loss of one H atom from adsorbed NH3 to the Ru(0001) surface, leaving NH2* and H*, at a PF3 precoverage of 2.9 per nm², A = 1.02 nm²; harmonic transition-state theory on RPBE//rev-vdW-DF2 (remark: any barrier to entering the layer is left out); base-10 logarithm of the reaction probability per incident gas molecule at 300 °C, if not blocked by the layer: -8.1
o-hafnium oxide (Pca2_1), nearest-neighbor Y_Hf–La_Hf pair, charge -1, spin 1/2, about C1 symmetry, nucleus: O with 3 Hf at 2.11 to 2.24 Å and 1 La at 2.43 Å, 4.59 Å from the atom with the most spin; r2SCAN on HSE06 geometries (remark: this charge is never the stable one; the electron may be partly the host's own); eQV_zz/h at the ¹⁷O nucleus: -1.54 MHz; spin density integrated over the atom's Voronoi cell: 0.022 electrons